DFT results

Formula  Case  Method  Result
single C atom on a freestanding 1H-WSe2 monolayer with one Se vacancy in the top surface  where it lands from above  HSE06-D3(BJ) on r2SCAN+rVV10 geometries  theoretical band gap at Γ for a periodic sheet of 80 atoms 1.24 eV
one Se atom on isolated single-layer h-BN with a tetravacancy of one N and its three neighbours, functionalized with 6 H atoms, one on each rim atom  at the transition state for passing through  HSE06-D3(BJ) on r2SCAN+rVV10 geometries  theoretical band gap at Γ for a periodic sheet of 74 atoms 3.32 eV